ωB97X-D3(BJ) run on reactant complex of the gas-phase ligand exchange WH2Cp2 + Al(C2H5)3 → WH(C2H5)Cp2 + AlH(C2H5)2, singlet finished: d(W–H) for the bond broken by the reaction = 1.70 Å, Mayer bond index of the W-H bond that the reaction cleaves = 0.75, d(Al–C) for the bond broken by the reaction = 1.99 Å, Mayer bond index of the Al-C bond that the reaction cleaves = 1.00, r_W–C (bond formed during the reaction) = 4.05 Å, W-C Mayer bond order (bond formed by the reaction) = 0.00